DFT results

Au₃F₈ (P2₁/c, #14); r2SCAN+rVV10 (remark: the magnetic order is undecided); maximum local moment m_max: 0.57 μ_B; saturation magnetization: 0.08 T; energy change from FM to the most stable non-FM ordering: 0.0 meV per magnetic atom
TaAlO₃ (C2/m, #12); HSE06; computed energy band gap: 1.03 eV
Ti₁₅MnBi₁₆O₅₆ (P1̄, #2); r²SCAN (remark: the magnetic order is undecided); maximum local moment m_max: 2.52 μ_B; saturation magnetization: 0.03 T
Mg₁₅Th (P6̄m2, #187); BEEF-vdW; V/N: 24.3 Å3/atom
PbBiO₅P (P1̄, #2); r²SCAN; V/N: 15.3 Å3/atom
SnTl₂As₂O₆ (R3̄m, #166); HSE06; computed energy band gap: 3.44 eV
GaZr₄N₂ (Cmcm, #63), compare: mixture; RPBE; volume calculated with the RPBE functional: 16.05 Å3/atom; RPBE formation energy: -1.119 eV per atom
Rh₂NiMg₃ (110) surface (Cmmm, #65); r²SCAN; WF: 3.90 eV
Ga₂GeSe (I4̄2d, #122); r2SCAN+rVV10; V/N: 23.4 Å3/atom
HfSc₄N₅ (Immm, #71); LDA; K0: 243 GPa
WMgSrBaO₆ (F4̄3m, #216); PBEsol; K0: 138 GPa
NbAuAl2 (P4/mmm); r²SCAN; mass per unit volume: 8.88 g/cm3; formation energy with respect to competing phases: 39 meV atom⁻¹; atomization energy per atom: 4.70 eV per atom; electronic DOS g(EF): 0.30 per eV per atom